HfZr2NbO8 (space group R-3m), at a pressure of 5 GPa | PBEsol | lattice constant a: 3.534 Å | lattice constant c: 34.59 Å | density: 7.748 g/cm³ | mean distance to the nearest neighbour: 2.149 Å | shortest distance from Hf to its first shell of neighbours: 2.160 Å | longest distance from Hf to its first shell of neighbours: 2.162 Å
CoNiSi2 (space group Pmc21), -0.8% biaxial strain in the (001) plane | PBEsol | lattice constant a: 3.082 Å | lattice constant b: 5.704 Å | lattice constant c: 5.231 Å | density: 6.276 g/cm³ | mean distance to the nearest neighbour: 2.253 Å | shortest distance from Ni to its first shell of neighbours: 2.273 Å